First-principles data

According to RPBE, O diffusion along the fcc Rh Σ3[1-10](112) STGB (remark: the same calculation in r2SCAN missed its lab check) has an oxygen interstitial migration energy in the [1-10] direction of 0.46 eV and an oxygen interstitial migration energy in the [11-1] direction of 1.26 eV.

At the RPBE level, diffusion of oxygen along the Σ3 (112)[1-10] symmetrical tilt grain boundary in body-centered cubic molybdenum (remark: the same calculation in r2SCAN missed its lab check) shows an oxygen interstitial migration energy in the [1-10] direction of 0.85 eV and an oxygen interstitial migration energy in the [11-1] direction of 1.13 eV.

At the DFT (r2SCAN) level, O diffusion along the [1-210] symmetric tilt boundary with a (10-12) boundary plane in hcp Ru (remark: this method missed its lab check) shows an oxygen interstitial migration energy in the [1-210] direction of 0.85 eV and an oxygen interstitial migration energy in the [10-1-1] direction of 2.39 eV.